Relaxed structures from a DFT study of the reaction O-H* + Al(NMe2)3 → O-Al(NMe2)2* + HNMe2 (first ligand exchange) on α-cristobalite SiO2(101) with 4.9 single silanols per nm²

They can include metastable forms, forms that only their symmetry keeps from distorting, and reference structures, such as a clean host or a free molecule. Many lattices were held, and may come from another functional. Learned potentials proposed many of the starting structures, and made any amorphous part.

A slab (1 Al, 6 C, 34 H, 3 N, 64 O and 32 Si atoms), relaxed in r2SCAN+rVV10 with the first 40 atoms held:
140
Lattice="12.8567 0 0 -2.0524 12.6918 0 0 0 27.5" pbc="T T F"
H 7.08 2.814 6
H 3.353 5.987 6
H -0.375 9.16 6
H 8.755 12.333 6
H 1.73 0.184 6.474
H 10.859 3.357 6.474
H 7.132 6.53 6.474
H 3.405 9.703 6.474
O 5.86 1.102 7.332
O 2.133 4.275 7.332
O 11.262 7.448 7.332
O 7.535 10.621 7.332
Si 6.589 2.542 7.355
Si 2.862 5.715 7.355
Si -0.866 8.888 7.355
Si 8.264 12.061 7.355
Si 2.254 0.294 7.843
O 9.266 0.518 7.774
Si 11.383 3.467 7.843
O 5.539 3.691 7.774
Si 7.656 6.64 7.843
O 1.812 6.864 7.774
Si 3.929 9.813 7.843
O 10.942 10.037 7.774
O 0 2.816 7.898
O 9.129 5.989 7.898
O 5.402 9.162 7.898
O 1.675 12.335 7.898
Si 5.232 0.017 8.345
O 2.383 1.84 8.29
Si 1.505 3.19 8.345
O 11.512 5.013 8.29
Si 10.634 6.363 8.345
O 7.785 8.186 8.29
Si 6.907 9.536 8.345
O 4.058 11.358 8.29
O 7.806 2.577 8.414
O 4.078 5.75 8.414
O 0.351 8.923 8.414
O 9.48 12.096 8.414
Si 9.107 1.72 8.854
O 10.408 2.678 8.864
Si 5.377 4.888 8.852
O 6.677 5.848 8.866
Si 1.654 8.068 8.862
O 2.957 9.021 8.863
Si 10.775 11.238 8.851
O -0.775 12.189 8.867
O 5.268 0.671 9.812
O 1.522 3.831 9.826
O 10.675 7.008 9.82
O 6.894 10.162 9.835
O 5.178 4.275 10.334
O 10.526 10.67 10.343
O 8.932 1.159 10.358
O 1.501 7.535 10.387
Si 4.566 0.435 11.24
O 9.135 5.387 11.205
Si 9.96 6.781 11.239
O 1.708 11.722 11.194
O 0.031 2.2 11.251
Si 0.843 3.603 11.268
O 5.402 8.589 11.327
Si 6.218 9.993 11.289
O 3.541 1.657 11.52
O 8.958 8.013 11.531
O -0.151 4.839 11.588
O 5.249 11.235 11.609
Si 9.371 1.408 11.898
Si 5.62 4.516 11.872
Si 1.901 7.787 11.943
Si 11.027 10.883 11.867
O -0.36 10.262 12.042
O 10.833 0.794 12.2
O 9.503 2.986 12.238
O 7.102 3.945 12.159
O 5.71 6.099 12.167
O -1.714 12.45 12.246
O 3.36 7.186 12.306
O 1.997 9.349 12.334
O 5.706 0.484 12.378
Si 12.391 1.15 12.392
O 1.992 3.604 12.409
Si 8.647 4.346 12.357
O 11.092 6.778 12.397
Si 4.936 7.487 12.423
O 7.404 9.982 12.4
Si 1.156 10.738 12.371
Si 3.317 2.718 12.723
Si -0.416 5.947 12.74
Si 8.722 9.102 12.705
O 8.292 0.678 12.844
O 4.573 3.74 12.834
O 9.993 10.093 12.843
Si 4.984 12.335 12.787
O 0.817 6.987 12.851
O 8.893 5.06 13.811
O 1.282 11.538 13.762
O -0.187 1.82 13.855
O 5.347 8.011 13.923
H 6.314 8.039 14.044
H 3.224 0.955 14.091
H 0.738 1.789 14.147
O 3.003 1.904 14.099
H 9.803 4.999 14.14
O 8.369 8.296 14.09
O -0.749 5.205 14.155
H 8.721 7.396 14.162
O 4.77 11.629 14.187
H -0.387 4.319 14.283
H 1.84 11.154 14.569
H 3.09 8.794 14.882
H 6.973 10.692 15.079
H 1.351 8.932 15.155
H 7.372 1.282 15.417
C 2.337 9.149 15.591
H 5.268 9.166 15.604
N 2.494 10.58 15.848
Al 4.169 11.376 15.779
C 6.822 10.39 16.115
N 5.425 9.92 16.282
H 7.532 9.602 16.374
H 0.476 10.858 16.415
C 7.069 1.324 16.466
H 2.414 8.548 16.511
H 6.379 2.176 16.58
C 1.488 11.037 16.806
H 6.972 11.256 16.763
N 6.457 0.078 16.882
H 1.598 12.108 16.986
H 7.969 1.559 17.061
C 5.209 9.393 17.643
H 4.177 9.056 17.749
H 1.566 10.514 17.772
H 5.885 8.559 17.855
C 6.065 0.124 18.271
H 5.397 10.193 18.361
H 5.34 0.932 18.473
H 3.543 11.878 18.585
H 6.927 0.303 18.938

A slab (1 Al, 6 C, 34 H, 3 N, 64 O and 32 Si atoms), relaxed in r2SCAN+rVV10 with the first 40 atoms held:
140
Lattice="12.8567 0 0 -2.0524 12.6918 0 0 0 27.5" pbc="T T F"
H 7.08 2.814 6
H 3.353 5.987 6
H -0.375 9.16 6
H 8.755 12.333 6
H 1.73 0.184 6.474
H 10.859 3.357 6.474
H 7.132 6.53 6.474
H 3.405 9.703 6.474
O 5.86 1.102 7.332
O 2.133 4.275 7.332
O 11.262 7.448 7.332
O 7.535 10.621 7.332
Si 6.589 2.542 7.355
Si 2.862 5.715 7.355
Si -0.866 8.888 7.355
Si 8.264 12.061 7.355
Si 2.254 0.295 7.843
O 9.267 0.518 7.773
Si 11.383 3.467 7.843
O 5.539 3.691 7.773
Si 7.656 6.64 7.843
O 1.812 6.864 7.773
Si 3.929 9.813 7.843
O 10.941 10.037 7.773
O 0 2.816 7.898
O 9.129 5.989 7.898
O 5.402 9.162 7.898
O 1.675 12.335 7.898
Si 5.232 0.017 8.345
O 2.383 1.84 8.29
Si 1.505 3.19 8.345
O 11.512 5.013 8.29
Si 10.634 6.363 8.345
O 7.785 8.186 8.29
Si 6.907 9.536 8.345
O 4.058 11.358 8.29
O 7.806 2.577 8.414
O 4.078 5.75 8.414
O 0.351 8.923 8.414
O 9.481 12.096 8.414
Si 9.105 1.72 8.851
O 10.407 2.676 8.866
Si 5.375 4.892 8.865
O 6.683 5.842 8.866
Si 1.649 8.073 8.866
O 2.965 9.009 8.862
Si 10.776 11.236 8.852
O -0.777 12.192 8.864
O 5.308 0.636 9.828
O 1.519 3.827 9.826
O 10.652 6.984 9.831
O 6.969 10.158 9.827
O 10.525 10.654 10.334
O 8.911 1.146 10.353
O 5.161 4.366 10.384
O 1.429 7.602 10.399
O 1.735 11.622 11.132
Si 4.567 0.336 11.229
O 0.015 2.179 11.225
O 9.167 5.314 11.236
O 5.511 8.428 11.196
Si 6.274 9.859 11.237
Si 0.843 3.575 11.265
Si 9.96 6.732 11.259
O 3.58 1.584 11.498
O 5.211 11.046 11.526
O -0.137 4.814 11.606
O 8.939 7.943 11.574
Si 9.362 1.343 11.895
Si 5.572 4.515 11.948
Si 11.032 10.857 11.86
Si 1.854 7.833 11.951
O -0.36 10.239 12.042
O 10.834 0.766 12.175
O 7.069 3.965 12.186
O 3.332 7.208 12.164
O -1.718 12.428 12.227
O 9.41 2.9 12.311
O 5.723 0.319 12.39
Si 12.393 1.126 12.373
O 2 3.531 12.392
Si 8.625 4.308 12.396
O 5.626 6.07 12.42
O 11.101 6.749 12.404
Si 4.887 7.501 12.381
O 7.389 9.906 12.408
Si 1.133 10.785 12.429
O 1.97 9.363 12.452
Si 5.015 12.182 12.65
Si 3.297 2.611 12.719
Si 8.733 9.053 12.739
O 8.321 0.481 12.803
Si -0.405 5.926 12.755
O 9.979 10.074 12.822
O 4.551 3.644 12.857
O 0.821 6.972 12.863
O 1.247 11.704 13.707
O -0.19 1.8 13.833
O 8.883 5.02 13.844
O 5.115 8.351 13.782
H 3.06 0.731 13.914
H 4.88 10.268 13.905
O 2.942 1.722 14.031
O 4.841 11.246 14.048
H 0.731 1.732 14.136
H 9.793 4.97 14.173
O -0.741 5.182 14.168
H 8.719 7.387 14.238
H 5.991 8.264 14.19
O 8.419 8.301 14.15
H -0.372 4.3 14.302
H 6.558 2.463 14.457
H 5.119 1.6 15.001
H 2.175 11.595 14.956
H 8.775 1.796 15.329
C 6.101 1.954 15.321
H 2.958 9.38 15.292
H 6.993 10.359 15.323
N 6.926 0.866 15.799
Al 4.528 11.81 15.814
H 1.331 9.722 15.915
N 2.639 11.384 15.905
H 5.944 2.72 16.098
C 2.397 9.926 16.053
C 8.246 1.335 16.18
H 6.772 8.99 16.427
C 6.759 10.091 16.357
H 8.862 0.508 16.549
H 4.056 0.52 16.753
N 5.488 10.643 16.771
H 0.785 11.915 16.775
C 1.848 12.143 16.899
H 8.19 2.094 16.976
H 2.718 9.586 17.038
H 7.596 10.453 16.979
H 2.155 11.873 17.913
C 5.2 10.327 18.151
H 5.131 9.239 18.319
H 4.249 10.768 18.47
H 5.975 10.708 18.838

A slab (1 Al, 6 C, 34 H, 3 N, 64 O and 32 Si atoms), relaxed in r2SCAN+rVV10 with the first 40 atoms held:
140
Lattice="12.8567 0 0 -2.0524 12.6918 0 0 0 27.5" pbc="T T F"
H 7.08 2.814 6
H 3.353 5.987 6
H -0.375 9.16 6
H 8.755 12.333 6
H 1.73 0.184 6.474
H 10.859 3.357 6.474
H 7.132 6.53 6.474
H 3.405 9.703 6.474
O 5.86 1.102 7.332
O 2.133 4.275 7.332
O 11.262 7.448 7.332
O 7.535 10.621 7.332
Si 6.589 2.542 7.355
Si 2.862 5.715 7.355
Si -0.866 8.888 7.355
Si 8.264 12.061 7.355
Si 2.254 0.295 7.843
O 9.267 0.518 7.773
Si 11.383 3.467 7.843
O 5.539 3.691 7.773
Si 7.656 6.64 7.843
O 1.812 6.864 7.773
Si 3.929 9.813 7.843
O 10.941 10.037 7.773
O 0 2.816 7.898
O 9.129 5.989 7.898
O 5.402 9.162 7.898
O 1.675 12.335 7.898
Si 5.232 0.017 8.345
O 2.383 1.84 8.29
Si 1.505 3.19 8.345
O 11.512 5.013 8.29
Si 10.634 6.363 8.345
O 7.785 8.186 8.29
Si 6.907 9.536 8.345
O 4.058 11.358 8.29
O 7.806 2.577 8.414
O 4.078 5.75 8.414
O 0.351 8.923 8.414
O 9.481 12.096 8.414
Si 9.106 1.72 8.849
O 10.406 2.677 8.866
Si 5.375 4.891 8.863
O 6.682 5.843 8.866
Si 1.65 8.073 8.867
O 2.966 9.009 8.862
Si 10.775 11.236 8.852
O -0.777 12.191 8.865
O 5.317 0.627 9.833
O 1.521 3.824 9.827
O 10.644 6.983 9.834
O 6.957 10.174 9.82
O 8.916 1.14 10.347
O 10.518 10.652 10.333
O 5.164 4.353 10.378
O 1.438 7.602 10.402
O 1.744 11.609 11.13
Si 4.577 0.323 11.236
O 0.024 2.169 11.225
O 9.171 5.31 11.246
O 5.522 8.423 11.175
Si 6.268 9.863 11.23
Si 0.849 3.565 11.267
Si 9.964 6.727 11.269
O 3.589 1.572 11.502
O 5.194 11.032 11.55
O -0.132 4.802 11.613
O 8.942 7.934 11.604
Si 9.372 1.334 11.887
Si 5.578 4.504 11.939
Si 11.034 10.849 11.857
Si 1.863 7.831 11.956
O -0.359 10.226 12.023
O 10.843 0.757 12.169
O 7.074 3.949 12.183
O 3.346 7.216 12.173
O -1.709 12.418 12.227
O 9.42 2.891 12.304
O 5.722 0.302 12.411
Si 12.401 1.116 12.372
O 2.006 3.517 12.394
Si 8.63 4.296 12.398
O 5.637 6.061 12.397
O 11.113 6.741 12.407
Si 4.906 7.495 12.364
O 7.394 9.922 12.387
Si 1.129 10.779 12.425
O 1.969 9.359 12.464
Si 3.306 2.6 12.72
Si 8.725 9.066 12.744
Si 5.022 12.176 12.672
O 8.332 0.47 12.79
Si -0.395 5.917 12.759
O 9.986 10.068 12.828
O 4.555 3.64 12.852
O 0.835 6.959 12.863
O 1.222 11.705 13.698
O -0.185 1.788 13.834
O 5.181 8.335 13.763
H 3.063 0.72 13.909
O 8.879 4.992 13.854
H 4.948 10.268 13.932
O 2.962 1.713 14.037
H 0.735 1.718 14.139
H 6.089 8.259 14.106
O 4.889 11.242 14.084
H 9.792 4.954 14.177
O -0.728 5.176 14.175
O 8.351 8.35 14.164
H -0.363 4.293 14.306
H 8.708 7.467 14.321
H 6.48 2.654 14.496
H 2.183 11.674 14.94
H 8.723 2.018 15.011
H 5.11 1.736 15.113
H 2.979 9.487 15.246
C 6.115 2.08 15.361
N 6.999 0.974 15.657
Al 4.578 11.93 15.816
C 8.357 1.439 15.873
N 2.688 11.493 15.868
H 9.045 0.6 16.023
H 1.432 9.798 16.043
H 5.289 9.075 16.1
C 2.5 10.033 16.062
H 6.036 2.785 16.205
H 4.072 0.618 16.716
H 6.919 9.395 16.721
H 8.43 2.096 16.756
C 5.844 9.563 16.905
H 0.895 11.945 16.899
C 1.949 12.239 16.91
H 2.936 9.723 17.013
N 5.513 10.968 16.999
H 5.59 9.026 17.834
H 2.373 12.022 17.894
H 7.24 11.515 18.109
C 6.14 11.579 18.153
H 5.874 12.637 18.228
H 5.827 11.089 19.089

A slab (1 Al, 6 C, 34 H, 3 N, 64 O and 32 Si atoms), relaxed in r2SCAN+rVV10 with the first 40 atoms held:
140
Lattice="12.8567 0 0 -2.0524 12.6918 0 0 0 27.5" pbc="T T F"
H 7.08 2.814 6
H 3.353 5.987 6
H -0.375 9.16 6
H 8.755 12.333 6
H 1.73 0.184 6.474
H 10.859 3.357 6.474
H 7.132 6.53 6.474
H 3.405 9.703 6.474
O 5.86 1.102 7.332
O 2.133 4.275 7.332
O 11.262 7.448 7.332
O 7.535 10.621 7.332
Si 6.589 2.542 7.355
Si 2.862 5.715 7.355
Si -0.866 8.888 7.355
Si 8.264 12.061 7.355
Si 2.254 0.295 7.843
O 9.267 0.518 7.773
Si 11.383 3.467 7.843
O 5.539 3.691 7.773
Si 7.656 6.64 7.843
O 1.812 6.864 7.773
Si 3.929 9.813 7.843
O 10.941 10.037 7.773
O 0 2.816 7.898
O 9.129 5.989 7.898
O 5.402 9.162 7.898
O 1.675 12.335 7.898
Si 5.232 0.017 8.345
O 2.383 1.84 8.29
Si 1.505 3.19 8.345
O 11.512 5.013 8.29
Si 10.634 6.363 8.345
O 7.785 8.186 8.29
Si 6.907 9.536 8.345
O 4.058 11.358 8.29
O 7.806 2.577 8.414
O 4.078 5.75 8.414
O 0.351 8.923 8.414
O 9.481 12.096 8.414
Si 1.652 8.063 8.847
Si 9.109 1.72 8.859
O 10.406 2.68 8.863
Si 5.374 4.888 8.865
O 6.677 5.847 8.863
O 2.95 9.026 8.866
Si 10.785 11.24 8.854
O -0.77 12.194 8.864
O 5.207 0.669 9.82
O 1.5 3.901 9.779
O 10.639 7.006 9.825
O 6.925 10.18 9.821
O 1.464 7.476 10.341
O 8.957 1.152 10.371
O 5.173 4.317 10.364
O 10.637 10.668 10.363
O 0.044 2.268 11.208
Si 0.82 3.698 11.219
O 9.099 5.411 11.246
O 5.387 8.58 11.238
Si 6.207 9.977 11.243
Si 4.52 0.566 11.273
Si 9.926 6.804 11.255
O 1.668 11.834 11.353
O -0.229 4.903 11.506
O 8.933 8.048 11.547
O 5.211 11.222 11.52
O 3.538 1.791 11.568
Si 9.391 1.414 11.917
Si 5.578 4.552 11.922
Si 1.886 7.73 11.881
Si 11.026 10.955 11.912
O 7.059 3.968 12.204
O 5.719 6.14 12.225
O 3.352 7.163 12.218
O 1.995 9.325 12.169
O -1.712 12.526 12.221
O 10.872 0.886 12.263
O 9.432 2.989 12.258
O 1.991 3.814 12.305
O -0.365 10.362 12.294
O 5.729 0.553 12.358
Si 12.443 1.257 12.402
Si 8.603 4.366 12.394
O 11.062 6.822 12.411
Si 4.913 7.521 12.384
O 7.347 9.998 12.394
Si 1.193 10.695 12.376
Si -0.451 5.962 12.712
Si 8.687 9.145 12.715
Si 4.974 12.339 12.667
O 8.328 0.588 12.838
Si 3.205 2.835 12.813
O 0.795 7 12.824
O 9.937 10.167 12.815
O 4.529 3.81 12.894
O -0.023 1.958 13.812
O 5.2 8.203 13.839
O 8.874 5.054 13.851
O 1.674 11.235 13.91
H 0.968 2.012 13.983
H 2.666 11.326 13.971
O 4.5 11.554 14.039
O 2.698 2.092 14.102
O -0.756 5.178 14.105
H 6.121 8.167 14.14
O 8.354 8.395 14.124
H -0.367 4.298 14.217
H 9.79 5.001 14.163
H 8.742 7.524 14.273
H 4.925 10.715 14.264
H 2.893 9.155 14.907
H 10.194 11.428 14.908
H 11.104 9.122 15.047
H 3.006 1.078 15.193
H 5.296 0.519 15.344
H 0.405 0.093 15.371
C 10.935 11.764 15.646
N -0.767 10.892 15.682
Al 0.966 11.307 15.671
C -1.149 9.505 15.884
H -0.263 8.868 15.977
C 2.964 9.214 15.997
N 3.301 0.496 16.055
C 4.732 0.854 16.213
H 4.033 9.319 16.25
H 4.827 1.94 16.295
H 2.644 8.233 16.389
N 2.177 10.301 16.529
H 10.416 11.799 16.62
H 11.11 9.377 16.802
H 5.145 0.374 17.102
H 1.477 0.771 17.101
C 2.525 1.053 17.187
H 2.604 2.144 17.18
C 2.263 10.343 17.973
H 2.918 0.675 18.134
H 3.3 10.494 18.318
H 1.903 9.412 18.442
H 1.66 11.161 18.383

A slab (1 Al, 6 C, 34 H, 3 N, 64 O and 32 Si atoms), relaxed in r2SCAN+rVV10 with the first 40 atoms held:
140
Lattice="12.8567 0 0 -2.0524 12.6918 0 0 0 27.5" pbc="T T F"
H 7.08 2.814 6
H 3.353 5.987 6
H -0.375 9.16 6
H 8.755 12.333 6
H 1.73 0.184 6.474
H 10.859 3.357 6.474
H 7.132 6.53 6.474
H 3.405 9.703 6.474
O 5.86 1.102 7.332
O 2.133 4.275 7.332
O 11.262 7.448 7.332
O 7.535 10.621 7.332
Si 6.589 2.542 7.355
Si 2.862 5.715 7.355
Si -0.866 8.888 7.355
Si 8.264 12.061 7.355
Si 2.254 0.294 7.843
O 9.266 0.518 7.774
Si 11.383 3.467 7.843
O 5.539 3.691 7.774
Si 7.656 6.64 7.843
O 1.812 6.864 7.774
Si 3.929 9.813 7.843
O 10.942 10.037 7.774
O 0 2.816 7.898
O 9.129 5.989 7.898
O 5.402 9.162 7.898
O 1.675 12.335 7.898
Si 5.232 0.017 8.345
O 2.383 1.84 8.29
Si 1.505 3.19 8.345
O 11.512 5.013 8.29
Si 10.634 6.363 8.345
O 7.785 8.186 8.29
Si 6.907 9.536 8.345
O 4.058 11.358 8.29
O 7.806 2.577 8.414
O 4.078 5.75 8.414
O 0.351 8.923 8.414
O 9.48 12.096 8.414
Si 9.11 1.721 8.847
Si 5.38 4.893 8.848
Si 10.773 11.235 8.848
O 10.408 2.679 8.866
O 6.679 5.852 8.865
Si 1.652 8.066 8.857
O 2.957 9.02 8.866
O -0.776 12.187 8.869
O 5.247 0.663 9.826
O 1.543 3.808 9.837
O 10.668 7.004 9.824
O 6.909 10.18 9.831
O 8.95 1.135 10.348
O 5.207 4.292 10.334
O 10.493 10.64 10.32
O 1.478 7.493 10.359
O 9.214 5.326 11.223
O 1.76 11.649 11.182
Si 4.549 0.39 11.259
O 0.101 2.132 11.255
Si 0.896 3.547 11.291
Si 10.006 6.739 11.264
O 5.505 8.498 11.27
Si 6.289 9.908 11.291
O 3.557 1.598 11.64
O -0.121 4.762 11.622
O 8.979 7.935 11.614
O 5.263 11.099 11.696
Si 11.078 10.804 11.82
Si 9.462 1.361 11.868
Si 5.688 4.5 11.864
Si 1.954 7.708 11.897
O -0.318 10.14 11.879
O 7.164 3.885 12.119
O 3.427 7.088 12.142
O 10.909 0.722 12.154
O 9.565 2.922 12.249
O 5.814 6.067 12.229
O -1.63 12.364 12.205
O 2.063 9.267 12.293
Si 1.17 10.627 12.318
O 5.743 0.413 12.375
Si 12.477 1.059 12.378
O 2.032 3.546 12.44
Si 8.705 4.286 12.361
O 11.164 6.742 12.393
Si 4.978 7.437 12.388
O 7.467 9.949 12.399
Si 5.044 12.327 12.701
O 8.38 0.594 12.813
Si 3.375 2.711 12.822
O 4.639 3.731 12.81
Si -0.357 5.898 12.752
O 0.904 6.906 12.838
Si 8.778 9.066 12.756
O 10.066 10.037 12.834
O 1.168 11.383 13.712
O 8.922 4.96 13.832
O -0.122 1.684 13.859
O 5.216 8.068 13.869
H 0.785 1.609 14.192
H 9.832 4.923 14.165
O -0.71 5.203 14.185
H 6.133 8.08 14.179
O 8.414 8.36 14.181
H 6.574 1.986 14.262
O 3.152 2.064 14.272
O 4.766 11.752 14.257
H -0.247 4.386 14.404
H 8.797 7.492 14.353
H 1.755 11.182 14.554
H 5.474 11.232 14.686
H 3.931 1.627 14.777
H 5.734 3.218 15.191
C 6.216 2.234 15.263
H 3.645 9.332 15.343
H 1.917 8.964 15.385
N 5.258 1.234 15.753
H 8.586 0.381 15.922
H 7.087 2.345 15.928
C 2.719 9.523 15.889
N 2.402 10.953 15.915
Al 3.783 12.167 15.862
H 0.377 10.533 16.319
H 0.83 12.222 16.52
C 1.176 11.197 16.674
C 6.455 12.495 16.85
H 2.825 9.103 16.9
N 5.216 11.735 16.888
H 7.337 11.837 16.906
H 4.2 2.627 16.953
C 4.768 1.693 17.063
H 4.103 0.955 17.519
H 8.59 0.518 17.686
H 5.592 1.885 17.768
H 1.303 11.02 17.753
C 5.123 10.961 18.109
H 5.931 10.215 18.179
H 4.172 10.423 18.155
H 5.193 11.593 19.01

A slab (1 Al, 4 C, 27 H, 2 N, 64 O and 32 Si atoms), relaxed in r2SCAN+rVV10 with the first 40 atoms held:
130
Lattice="12.8567 0 0 -2.0524 12.6918 0 0 0 27.5" pbc="T T F"
H 7.08 2.814 6
H 3.353 5.987 6
H -0.375 9.16 6
H 8.755 12.333 6
H 1.73 0.184 6.474
H 10.859 3.357 6.474
H 7.132 6.53 6.474
H 3.405 9.703 6.474
O 5.86 1.102 7.332
O 2.133 4.275 7.332
O 11.262 7.448 7.332
O 7.535 10.621 7.332
Si 6.589 2.542 7.355
Si 2.862 5.715 7.355
Si -0.866 8.888 7.355
Si 8.264 12.061 7.355
Si 2.254 0.295 7.843
O 9.267 0.518 7.773
Si 11.383 3.467 7.843
O 5.539 3.691 7.773
Si 7.656 6.64 7.843
O 1.812 6.864 7.773
Si 3.929 9.813 7.843
O 10.941 10.037 7.773
O 0 2.816 7.898
O 9.129 5.989 7.898
O 5.402 9.162 7.898
O 1.675 12.335 7.898
Si 5.232 0.017 8.345
O 2.383 1.84 8.29
Si 1.505 3.19 8.345
O 11.512 5.013 8.29
Si 10.634 6.363 8.345
O 7.785 8.186 8.29
Si 6.907 9.536 8.345
O 4.058 11.358 8.29
O 7.806 2.577 8.414
O 4.078 5.75 8.414
O 0.351 8.923 8.414
O 9.481 12.096 8.414
Si 9.108 1.72 8.854
O 10.407 2.677 8.866
Si 5.378 4.893 8.856
O 6.68 5.85 8.863
Si 1.651 8.063 8.852
O 2.953 9.021 8.865
Si 10.781 11.236 8.854
O -0.776 12.195 8.864
O 5.231 0.681 9.814
O 1.517 3.835 9.821
O 10.649 7.007 9.824
O 6.917 10.19 9.822
O 1.464 7.46 10.338
O 10.589 10.647 10.346
O 8.938 1.145 10.363
O 5.195 4.33 10.359
Si 4.509 0.475 11.241
O 9.166 5.371 11.246
O 5.448 8.533 11.231
O 1.682 11.75 11.223
O 0.035 2.211 11.259
Si 0.84 3.62 11.266
Si 9.965 6.782 11.262
Si 6.247 9.937 11.26
O 3.538 1.708 11.579
O -0.172 4.846 11.572
O 8.953 8 11.582
O 5.218 11.146 11.605
Si 9.403 1.383 11.9
Si 5.64 4.553 11.903
Si 1.921 7.726 11.87
Si 11.068 10.878 11.88
O -0.325 10.266 12.144
O 10.863 0.787 12.215
O 7.112 3.945 12.175
O 3.388 7.114 12.159
O 2.051 9.301 12.164
O -1.681 12.452 12.213
O 5.714 0.497 12.345
O 9.484 2.949 12.265
O 5.769 6.125 12.267
Si 12.43 1.147 12.402
O 1.986 3.656 12.401
Si 8.659 4.332 12.39
O 11.116 6.803 12.399
Si 4.933 7.499 12.382
O 7.4 9.979 12.392
Si 1.225 10.681 12.376
Si -0.402 5.954 12.734
Si 8.73 9.115 12.739
Si 4.98 12.335 12.656
O 8.32 0.586 12.831
Si 3.303 2.784 12.792
O 4.585 3.786 12.849
O 0.855 6.968 12.828
O 9.997 10.113 12.832
O 5.176 8.215 13.83
O 1.566 11.304 13.796
O -0.125 1.786 13.867
O 8.909 5.01 13.853
H 0.808 1.767 14.146
O -0.745 5.222 14.149
O 4.533 11.626 14.119
O 2.978 2.067 14.183
H 9.824 4.976 14.171
H 6.082 8.165 14.168
O 8.369 8.389 14.153
H -0.293 4.394 14.348
H 8.759 7.523 14.323
H 4.888 10.745 14.335
H 3.678 1.448 14.684
H 6.313 1.652 14.684
Al 2.768 11.648 14.982
H 1.735 8.947 15.179
N 4.665 0.693 15.603
C 5.798 1.617 15.648
H 5.447 2.636 15.859
H 3.139 8.189 15.946
C 2.401 9 16.045
N 3.038 10.299 16.121
H 6.534 1.351 16.421
H 3.043 0.097 16.824
C 3.903 0.772 16.858
H 1.798 8.788 16.943
H 3.524 1.791 17.008
H 4.709 9.664 17.269
C 3.901 10.416 17.276
H 4.374 11.405 17.314
H 4.511 0.503 17.734
H 3.351 10.281 18.222

A slab (1 Al, 4 C, 27 H, 2 N, 64 O and 32 Si atoms), relaxed in r2SCAN+rVV10 with the first 40 atoms held:
130
Lattice="12.8567 0 0 -2.0524 12.6918 0 0 0 27.5" pbc="T T F"
H 7.08 2.814 6
H 3.353 5.987 6
H -0.375 9.16 6
H 8.755 12.333 6
H 1.73 0.184 6.474
H 10.859 3.357 6.474
H 7.132 6.53 6.474
H 3.405 9.703 6.474
O 5.86 1.102 7.332
O 2.133 4.275 7.332
O 11.262 7.448 7.332
O 7.535 10.621 7.332
Si 6.589 2.542 7.355
Si 2.862 5.715 7.355
Si -0.866 8.888 7.355
Si 8.264 12.061 7.355
Si 2.254 0.295 7.843
O 9.267 0.518 7.773
Si 11.383 3.467 7.843
O 5.539 3.691 7.773
Si 7.656 6.64 7.843
O 1.812 6.864 7.773
Si 3.929 9.813 7.843
O 10.941 10.037 7.773
O 0 2.816 7.898
O 9.129 5.989 7.898
O 5.402 9.162 7.898
O 1.675 12.335 7.898
Si 5.232 0.017 8.345
O 2.383 1.84 8.29
Si 1.505 3.19 8.345
O 11.512 5.013 8.29
Si 10.634 6.363 8.345
O 7.785 8.186 8.29
Si 6.907 9.536 8.345
O 4.058 11.358 8.29
O 7.806 2.577 8.414
O 4.078 5.75 8.414
O 0.351 8.923 8.414
O 9.481 12.096 8.414
Si 10.778 11.239 8.849
Si 9.102 1.718 8.856
O 10.407 2.671 8.864
Si 5.379 4.892 8.856
O 6.681 5.85 8.863
Si 1.652 8.07 8.858
O 2.955 9.023 8.865
O -0.772 12.189 8.867
O 5.281 0.637 9.826
O 1.516 3.798 9.839
O 10.653 7.002 9.826
O 6.937 10.181 9.819
O 10.572 10.647 10.339
O 8.873 1.151 10.351
O 5.19 4.337 10.359
O 1.458 7.568 10.387
Si 4.558 0.475 11.248
O 9.192 5.333 11.236
O 5.416 8.544 11.208
Si 6.222 9.95 11.238
O -0.03 2.232 11.307
Si 0.847 3.594 11.294
Si 9.969 6.755 11.262
O 1.644 11.778 11.253
O 3.594 1.736 11.479
O 5.211 11.172 11.532
O -0.108 4.871 11.581
O 8.941 7.963 11.581
Si 9.339 1.345 11.893
Si 5.628 4.566 11.904
Si 1.893 7.787 11.934
Si 10.983 10.902 11.88
O 10.804 0.72 12.108
O 7.104 3.974 12.172
O 3.362 7.195 12.211
O -0.397 10.298 12.183
O -1.729 12.463 12.23
O 9.456 2.911 12.283
O 5.73 6.142 12.263
O 1.992 9.367 12.34
O 5.684 0.416 12.408
Si 12.336 1.151 12.425
O 1.997 3.581 12.428
Si 8.661 4.311 12.389
O 11.117 6.786 12.403
Si 4.926 7.531 12.384
O 7.362 9.943 12.388
Si 1.132 10.724 12.357
Si 8.687 9.079 12.729
Si 4.965 12.244 12.726
O 8.276 0.563 12.836
Si 3.346 2.734 12.753
O 4.571 3.799 12.845
Si -0.395 5.949 12.752
O 9.938 10.102 12.822
O 0.827 7.01 12.868
O 8.915 5.018 13.839
O 5.201 8.251 13.824
O 1.346 11.495 13.85
O -0.273 1.731 13.899
O 3.208 1.858 14.064
O 8.35 8.343 14.144
O 4.628 11.432 14.097
H 9.821 4.957 14.177
O -0.724 5.188 14.153
H 6.112 8.195 14.152
H 4.954 10.524 14.169
H 2.247 11.397 14.242
H -0.33 4.317 14.296
H 8.69 7.448 14.269
H 0.359 1.142 14.489
H -1.224 10.996 14.752
Al 2.988 0.408 14.958
N 1.23 0.246 15.485
H 5.495 1.74 15.499
H 10.254 11.789 15.524
C -1.513 11.654 15.574
N 4.329 0.1 16.1
H 6.421 0.399 16.198
C 5.481 0.965 16.27
H -1.29 11.128 16.515
H 1.466 2.019 16.616
C 0.958 1.051 16.685
H -0.118 1.247 16.78
H 1.345 11.115 16.969
H 3.116 11.095 17.056
C 2.23 11.749 17.102
H 5.473 1.467 17.252
H 1.296 0.552 17.604
H 2.188 12.157 18.126
